Calculations on Fe₂Pd₈Ag(1 0 0) surface (C2/m) (6.6 Å slab) with PBEsol+DMFT yield a long-time d-shell moment in the paramagnet (maximum over sites) of 3.174 μ_B and a largest unscreened (instantaneous) d-shell local moment of 3.253 μ_B.
With PBEsol+DMFT, we obtain for TiAuAl (F4̄3m) a long-time d-shell moment in the paramagnet (maximum over sites) of 0.060 μ_B and a largest unscreened (instantaneous) d-shell local moment of 1.637 μ_B.
Calculations on CrCoTe₂Br₂ (P1̄) with PBEsol+DMFT yield a long-time d-shell moment in the paramagnet (maximum over sites) of 3.568 μ_B and a largest unscreened (instantaneous) d-shell local moment of 3.751 μ_B.
Calculations on Cr₂As(0 0 1) surface (P4/nmm) (18.7 Å slab) with PBEsol+DMFT yield a long-time d-shell moment in the paramagnet (maximum over sites) of 2.051 μ_B and a largest unscreened (instantaneous) d-shell local moment of 2.730 μ_B.
Calculations on a neutral vacancy (V_Fe) (14-fold site) in A15 iron (calculated in a cell of 32 atoms) with PBEsol+DMFT yield a long-time d-shell moment in the paramagnet (maximum over sites) of 2.269 μ_B and a largest unscreened (instantaneous) d-shell local moment of 2.633 μ_B.
Calculations on CrRh₄(1 1 0) surface (I4/m) (4.2 Å slab) with PBEsol+DMFT yield a long-time d-shell moment in the paramagnet (maximum over sites) of 2.549 μ_B and a largest unscreened (instantaneous) d-shell local moment of 3.105 μ_B.
With PBEsol+DMFT, we obtain for Ru substituting for Os in CsRb2OsO4 (I-4m2) (1 in 4) a long-time d-shell moment in the paramagnet (maximum over sites) of 2.171 μ_B and a largest unscreened (instantaneous) d-shell local moment of 2.432 μ_B.
With PBEsol+DMFT, we obtain for Mn at the vanadium position (Mn_V) (site 3 of 3) in Ti₄V₃C₃N₄ (R3m) (x_Mn = 11.1%) a long-time d-shell moment in the paramagnet (maximum over sites) of 3.840 μ_B and a largest unscreened (instantaneous) d-shell local moment of 4.006 μ_B.
With PBEsol+DMFT, we obtain for Sc₃NiIn₂ (P4/mmm) a long-time d-shell moment in the paramagnet (maximum over sites) of 0.049 μ_B, a largest unscreened (instantaneous) d-shell local moment of 1.026 μ_B and a mass enhancement m*/m of 1.044.
Calculations on CrIrAl₂ (Fm3̄m) with PBEsol+DMFT yield a long-time d-shell moment in the paramagnet (maximum over sites) of 2.999 μ_B and a largest unscreened (instantaneous) d-shell local moment of 3.309 μ_B.
Calculations on Cu₂InFeSe₄ (I4̄2m) with PBEsol+DMFT yield a long-time d-shell moment in the paramagnet (maximum over sites) of 3.188 μ_B and a largest unscreened (instantaneous) d-shell local moment of 3.287 μ_B.
With PBEsol+DMFT, we obtain for W₃VS₇Se (Pm) a long-time d-shell moment in the paramagnet (maximum over sites) of 0.285 μ_B and a largest unscreened (instantaneous) d-shell local moment of 1.801 μ_B.